Computed values

r²SCAN+rVV10 predicts that Cs2Pb2Cl3I3 in P-4m2 (at 3 GPa) has a calculated band gap of 1.61 eV.
HSE06 predicts that rhombohedral copper aluminum titanium oxide CuAlTi2O6 in R3, rhombohedral has a calculated band gap of 2.22 eV.
LDA (VWN) gives an isolated sheet of tungsten sulfide WS2 (ε_biax = -0.75% in plane) a calculated band gap of 1.88 eV.
PBE0@PBE gives wurtzite GaN in P63mc, hexagonal a calculated band gap of 3.58 eV. Experiment gives it a band gap of 3.4 eV (wurtzite, at Γ).
WC gives tetragonal hafnium zirconium oxide HfZrO4 in P-4m2, tetragonal ((001) biaxial strain, ε = +1%) a calculated band gap of 3.95 eV.
HSE06 gives InGaSe2 in R3m (at 2 GPa) a calculated band gap of 1.26 eV.
HSE06 predicts that chalcopyrite CuAlSe2 in I-42d has a calculated band gap of 2.11 eV. In experiments on it, the band gap is 2.6 eV.
r²SCAN+D3(BJ) gives trigonal In4Se3S in P3m1, trigonal a calculated band gap of 0.88 eV.
PBEsol gives orthorhombic strontium lead ruthenium oxide SrPbRu2O6 in Pmn21, orthorhombic a calculated band gap of 0.00 eV.
HSEsol gives monoclinic CsCrP2Se7 in C2, monoclinic (P = 0.5 GPa) a calculated band gap of 2.00 eV.
LDA (VWN) gives wurtzite CdSe in P63mc a calculated band gap of 0.32 eV. Experiment gives it a band gap of 1.74 eV (α, 298 K).
PBE predicts that orthorhombic barium strontium ruthenium oxide BaSrRu2O6 in Amm2, orthorhombic (+1.5% strain along [100], no Poisson relaxation) has a calculated band gap of 0.00 eV.
PBEsol gives trigonal Y2PTe2S in P-3m1, trigonal a calculated band gap of 0.00 eV.
PBE gives rhombohedral intermetallic FeAu2Ni4 in R-3m, rhombohedral a calculated band gap of 0.00 eV.
rSCAN gives Ba3HfTi2O9 in Amm2 a calculated band gap of 2.63 eV.
PBEsol predicts that AuNiB in Pmn21 (on the lattice of PdNiB) has a calculated band gap of 0.00 eV.